Simulation summary

Zn2InGa4 (space group Immm); r²SCAN; first-neighbor distance r(Zn–Zn): 2.48 Å; first-neighbor distance r(Ga–Ga): 2.59 Å; shortest In–Ga distance: 3.06 Å